{"formula": "In on Si's site near the interface of SiO2 on Si0.75Ge0.25(001) strained to Si", "case": "3.5 Å into the Si0.75Ge0.25 from interface 1", "xc": "HISS", "remark": "one site in one model; shallow levels aren't counted", "stable charge with the Fermi level at the VBM of Si0.75Ge0.25 [e]": 0.00, "stable charge with the Fermi level at the CBM of Si0.75Ge0.25 [e]": -1}
{"formula": "Ti on Si's site near the interface of pseudomorphic Si0.75Ge0.25 on Si(001)", "case": "2.1 Å into the Si0.75Ge0.25 from interface 1, site bonded to 4 Si", "xc": "TASK", "remark": "one site in one model; shallow levels aren't counted", "stable charge with the Fermi level at the VBM of Si0.75Ge0.25 [e]": 0.00, "stable charge with the Fermi level at the CBM of Si0.75Ge0.25 [e]": -1}